Calculated properties

[r2SCAN+D3(BJ)] monoclinic NbTeSeI2 (space group No. 12), sheet, 1-layer: cleaving energy = 0.3 J m⁻²
[r2SCAN+rVV10] orthorhombic lead cadmium sulfide Pb2CdS3 (space group No. 44): orientationally averaged effective hole mass (harmonic average) = 0.564 m_0
[GAM] monoclinic TaW8Mo3 intermetallic (space group No. 12), Ta_Mo× defect (next to 2 Mo and 6 W), cell size N_atoms = 36: DOS near EF (about ±0.4 eV) = 0.408 states/eV per atom
[vdW-DF2] (100)-oriented tetragonal cesium thallium vanadium selenide Cs2TlVSe4 surface (space group No. 121), 8.4 Å thick film (remark: doubtful: it includes the strain energy of another functional's geometry): surface energy γ = 0.2 J m⁻²
[GLLB-SC] tetragonal ordered Ga2Si0.5Ge0.5Te (space group No. 82): orientationally averaged effective hole mass (harmonic average) = 0.136 m_0
[r2SCAN-L] Sc3Ru2Pt (space group P-3m1), neutral Sc vacancy (next to 4 Pt and 4 Ru), 36-atom cell, from the pure elements (remark: doubtful: it includes the strain energy of another functional's geometry): E_f = 4.0 eV
[r2SCAN+rVV10] Hg4S2SeTe (space group I-42m), Bi substituting for Te, 1 in 4: calculated E_gap (HOMO-LUMO) = 0.000 eV
[DFT (PBEsol)] tetragonal Ag4Cu intermetallic (space group No. 139), Cu_Ag× defect (next to 8 Ag and 4 Cu), cell size N_atoms = 25: DOS near EF (about ±0.4 eV) = 0.259 states/eV per atom
[DFT (r2SCAN)] trigonal RhCoNiAl3 intermetallic (space group No. 156), (11-20)-oriented surface, 6.1 Å thick film: DOS near EF (about ±0.2 eV) = 0.461 states/eV per atom, near-EF spin polarization = -11.70 %, largest on-site spin moment = 1.362 Bohr magnetons
[hybrid DFT (HSE06)] La3InSn3 (space group P-1), neutral La vacancy (7-fold site), 28-atom cell, from the pure elements (remark: doubtful: it includes the strain energy of another functional's geometry): E_f = 3.1 eV
[DFT (r2SCAN)] Ag12InAl3 (space group P4/mmm), neutral Al interstitial, 32-atom cell, from the pure elements: E_f = 2.5 eV
[hybrid DFT (HSE06)] trigonal SnPbGeBr6 (space group No. 149): calculated band gap = 2.7 eV
[DFT (PBEsol)] cubic indium sulfide In3S4 (space group No. 227), Ni_In defect (4-fold site), x_Ni = 16.7%: lattice constant a = 10.62 Å, ⟨dNN⟩ (dopant site, 4-fold coordination) = 2.262 Å, ΔV/V (per-atom volumes) = -9.689 %
[DFT (r2SCAN)] Sr2ZnO3 (space group C2/c), Ga substituting for Zn, 1 in 4: lattice constant a = 5.506 Å, unit-cell edge length b = 11.03 Å, length of lattice vector c = 11.96 Å, ⟨dNN⟩ (dopant site, 4-fold coordination) = 1.949 Å, ΔV/V (per-atom volumes) = 0.169 %
[hybrid DFT (HSE06)] NaSnGaF6 (space group P312), neutral F vacancy, 27-atom cell: calculated max. energy gap near EF = 1.945 eV, calculated E_gap (HOMO-LUMO) = 1.653 eV, M_tot per cell = 1 Bohr magnetons, largest on-site spin moment = 0.171 Bohr magnetons
[HISS] tetragonal FeCo2Ni intermetallic (space group No. 99), (110)-oriented surface, 5.2 Å thick film: magnetic moment = 1.9 μB per atom
[SevenNet-0 (machine-learned potential)] tetragonal nickel telluride Ni8Te (space group No. 139): ΔEf = 0.0 eV/atom
[TASK] Sc3InAl2N6 (space group Pm), Zr substituting for Sc (site 2 of 3), 1 in 6: calculated max. energy gap near EF = 1.666 eV, calculated E_gap (HOMO-LUMO) = 0.000 eV
[DFT (r2SCAN)] trigonal Zr4V2C3N3 (space group No. 156), Vac_N× defect (next to 6 V), cell size N_atoms = 36: DOS near EF (about ±0.4 eV) = 0.341 states/eV per atom, near-EF spin polarization = 22.37 %, M_tot per cell = 4.767 Bohr magnetons, largest on-site spin moment = 1.460 Bohr magnetons
[SevenNet-0 (machine-learned potential)] (001)-oriented monoclinic hafnium vanadium oxide HfVO4 surface (space group No. 14), 9.7 Å thick film: surface energy γ = 0.9 J m⁻²
[r2SCAN+D3(BJ)] In2S3 (space group P1), Te substituting for S (site 2 of 3), 1 in 21 (remark: doubtful: this method may have relaxed the cell to another structure than the given one): substitution energy = 1.1 eV
[hybrid DFT (HSE06)] (110)-oriented monoclinic cesium lithium lead selenide CsLiPbSe2 surface (space group No. 12), 8.6 Å thick film: ionization energy = 4.3 eV
[PET-OMAD-S (machine-learned potential)] ZrCd (space group P4/nmm): volume = 21 Å3/atom
[hybrid DFT (HSE06)] (001)-oriented tetragonal tantalum aluminum oxide Ta2AlO6 surface (space group No. 136), 8.9 Å thick film (remark: doubtful: a missing or small moment may come from starting with too little spin, or none): calculated band gap = 0.0 eV